Formula  Space group  Theory  Result
CdCN$_2$  R$\bar{3}$m  DFT-HSE06  lattice thermal conductivity κ$_a$ at 300 K (Boltzmann transport, HSE06 hybrid functional) 3.91 W m⁻¹ K⁻¹; bb component of the lattice thermal conductivity tensor at 300 K (BTE with HSE06 force constants) 3.91 W m⁻¹ K⁻¹; c-axis lattice thermal conductivity at 300 K from the Boltzmann transport equation with HSE06 6.31 W m⁻¹ K⁻¹; thermal-conductivity-weighted median phonon mean free path at 300 K from HSE06 BTE calculations 24.7 nm; isotopically pure mean κ$_L$ at 300 K (HSE06, BTE) 4.73 W m⁻¹ K⁻¹; fractional four-phonon scattering rate Γ$_4$/Γ$_{tot}$ of heat-carrying phonons at 300 K from the HSE06 Boltzmann transport equation (BTE) 21.1 %
Cd$_4$Se$_3$S  Pmm2  r2SCAN+rVV10  net magnetization 0.0 μ_B/atom
Ca$_2$Cu$_2$HfS$_5$  C2/m  PBE0  ε$_{inf}$ 6.34; lowest optical phonon frequency at Γ 45 cm-1; frequency of the highest optical mode at the Γ point (LO–TO splitting included) 343 cm-1
CuFeO$_3$  R$\bar{3}$  Boltzmann equation in the hybrid HSE06  mean relative phonon linewidth at 300 K (HSE06) 1.4 %